Computed values

[HSE06 hybrid DFT] orthorhombic Cs4Na2Li2TeSe3 [Fmm2] (remark: doubtful: it includes the strain energy of another functional's geometry): mixing enthalpy with respect to P-4m2 Cs2NaLiTe2 and P-4m2 Cs2NaLiSe2 = 8.753 meV atom⁻¹